A neutral Ni vacancy (next to 8 Co, 2 Cu and 2 Ni) in Co6Ni3Cu (space group Amm2) (30-atom cell) was studied in HISS (remark: doubtful: the cells may be in different spin or electronic states, so their differences needn't come from the stated change), where its density of states N(E) averaged over approximately EF ± 0.4 eV equals 0.225 states/eV per atom, its spin polarization ratio near the Fermi energy equals -11.06 %, its M_tot per cell equals 42.55 μB and its maximum site-projected spin moment equals 2.231 μB.